Task: estimate the optB88-vdW//rev-vdW-DF2 result for the dissociation step SiH3SiH2(a) → SiH3(a) + SiH2(a) on the Si-terminated (10-11) slab of hexagonal MoSi2 (remark: not checked against measurements; a bond is so stretched that an adsorbate may be little more than its pieces).
Answer: reaction energy with each species adsorbed separately -0.51 eV

Task: estimate the rev-vdW-DF2 result for the reaction Co(tmeda)Cl2* → Co(CH3N(CH2)CH2CH2N(CH3)CH3)Cl2* + H* on Al/Co-terminated CoAl(110) (tmeda: tetramethylethylenediamine) (remark: this method puts whole depositions too far uphill).
Answer: reaction energy with each species adsorbed separately -0.60 eV

Task: estimate the rev-vdW-DF2 on r2SCAN+rVV10 geometries result for the reaction Si-O + H2O → Si-OH + H-O of one molecule with one Si-O bond in SiO2 in a low-density amorphous state (at one 1.63 Å bond picked for a low transition state, with the attacked Si bonded to 4 O, and the leaving O to 2 Si at an angle of 125° to the bond) (remark: the same calculation in r2SCAN+rVV10 missed its lab check on reaction energies; the glass is a bond-switching model).
Answer: Δ_rE relative to the infinitely separated molecule and glass, negative if exoergic -0.25 eV

Task: estimate the rev-vdW-DF2 result for the reaction Ru(CH3C(CH)CHC(CH2)CH3)(EtCp)* → Ru(EtCp)* + CH3C(CH)CHC(CH2)CH3* on Ru(10-15) (remark: this method puts whole depositions too far uphill).
Answer: reaction energy with each species adsorbed separately -0.65 eV

Task: estimate the rev-vdW-DF2 result for the reaction Rh(Cp)* → Rh(cyclo[CCHCHCHCH])* + H* on Si-terminated MnP-type RhSi(011) (axes b < a < c) (remark: this method puts whole depositions too far uphill).
Answer: reaction energy with each species adsorbed separately 0.37 eV

Task: estimate the r2SCAN+rVV10 result for the reaction [C5H7O2]* + Mo(C6H6)2 → [C5H7O2]Mo(C6H6)* + C6H6 at a full inhibitor layer of acetylacetone (enol) (bound by Hacac → C5H7O2* + ½ H2; 3.3 per nm²), less one molecule per cell, on bare Mo(110) surface (1.54 nm² cell) (remark: not checked against measurements; a structure isn't fully relaxed; other bonds change too).
Answer: ΔE_rxn (separated reactants → separated products) -1.73 eV

Q: What does ωB97M-V//r2SCAN+rVV10 give for the reaction O-H* + Hf(NMe2)4 → O-Hf(NMe2)3* + HNMe2 (Hf(NMe2)4 = tetrakis(dimethylamido)hafnium) at a full inhibitor layer of methanesulfonic acid (bound by MeSO3H + OH* → CH3SO3* + H2O; 4.2 per nm²) on amorphous HfO2 with 6.7 OH per nm² (1.19 nm² cell) (remark: not checked against measurements; a surface atom is drawn up, over an unknown barrier; one patch of a glass that a learned potential made; other bonds change too)?
A: The adsorbed-product state energy with respect to the isolated reactants is -1.32 eV and the ΔE_rxn (separated reactants → separated products) is -0.43 eV.

Q: What does RPBE//r2SCAN+rVV10 give for the reaction WCl5 → WCl4* + Cl* on bare Co(0001) surface (0.84 nm² cell) (remark: not checked against measurements; its electronic state is in doubt)?
A: The E(adsorbed products) − E(separated reactants), with the surface annealed is -1.85 eV.

Q: What does r2SCAN+rVV10//rev-vdW-DF2 give for the elementary step Mo(OH)Cl2* → Mo(OH)Cl* + Cl* on β-Mo2N(001) (Mo/N termination) (remark: this method puts whole depositions too far uphill)?
A: The reaction energy with each species adsorbed separately is -0.15 eV.

Task: estimate the r2SCAN on r2SCAN+rVV10 geometries result for the reaction Si-O + H2 → Si-H + H-O of one molecule with one Si-O bond in Si2N2O glass (at one 1.64 Å bond picked as typical, with the attacked Si bonded to 1 O and 3 N, and the leaving O to 2 Si at an angle of 157° to the bond) (remark: the same calculation in r2SCAN+rVV10 missed its lab check on reaction energies; a learned potential made the glass).
Answer: Δ_rE relative to the infinitely separated molecule and glass, negative if exoergic 1.94 eV

Q: What does r2SCAN+rVV10//rev-vdW-DF2 give for CH3C(CH2)CH3* → CH3C(CH)CH3* + H* on Ir(111) (remark: not checked against measurements)?
A: The reaction energy with each species adsorbed separately is -0.30 eV.

Q: What does rev-vdW-DF2 on r2SCAN+rVV10 geometries give for the reaction La-O + HF → La-F + H-O of one molecule with one La-O bond in La2Si2O7 glass (at one 2.46 Å bond picked as typical, with the attacked La bonded to 6 O, and the leaving O to 1 Si and 2 La at angles of 120° and 132° to the bond) (remark: the same calculation in r2SCAN+rVV10 missed its lab check on reaction energies; a learned potential made the glass; other bonds change too; the search is unsure in glasses with a metal; the molecule falls apart with no barrier)?
A: The Δ_rE relative to the infinitely separated molecule and glass, negative if exoergic is -0.37 eV.